{"formula": "La2PtAl3", "sg": "R-3m", "case": "neutral Pt vacancy defect, 24-atom host supercell", "xc": "r2SCAN+SOC", "density of states N(E) averaged over approximately EF ± 0.4 eV [states/eV per atom]": 0.537}
{"formula": "Sc4RhPdGa2", "sg": "R-3m", "case": "Y substituting for Sc (next to 4 Ga, 3 Pd and 1 Rh), sublattice concentration 1/16", "xc": "DFT (PBEsol)", "substitution energy [eV]": 0.26}
{"formula": "MoAl3Cu2", "sg": "Imm2", "xc": "hybrid DFT (HSE06)", "formation energy per atom [eV/atom]": -0.22}
{"formula": "Ti2Ta5", "sg": "I4/mmm", "case": "(100) surface, 8.2 Å film", "xc": "DFT (r2SCAN)", "work function φ [eV]": 3.61}